At the DFT (PBEsol) level, hexagonal perovskite RbNiCl3 ((0001) biaxial strain, ε = -1%) shows a lowest optical phonon frequency at Γ (imaginary shown as negative) of 43.36 1/cm.
According to PET-OMAD-S (machine-learned potential), orthorhombic HfSi (Cmmm) has a formation energy from the elements of -0.53 eV per atom. In experiments on HfSi (Pnma), the formation enthalpy is -142 kJ/mol, or -0.737 eV/atom (298 K).